Simulation summary

With r²SCAN+rVV10, we obtain for Br4 Cu1 Ga1 in P-42c an average QTAIM charge of Cu of 0.55 e, an average QTAIM charge of Ga of 1.38 e and an average QTAIM charge of Br of -0.48 e.